Calculated properties

tetragonal MgMnNi4Au2N2 [I4/mmm]
functional: GGA-PBEsol
remark: not the ground state
mixing energy relative to MgNi2AuN and MnNi2AuN in the P4/mmm structure: -33.07 meV atom⁻¹
polycrystalline Poisson's ratio ν (Hill average): 0.334
v_L (polycrystal): 5.237 km s⁻¹
transverse wave speed c_T in a polycrystalline solid: 2.618 km s⁻¹
Debye temperature from elastic constants: 387.4 K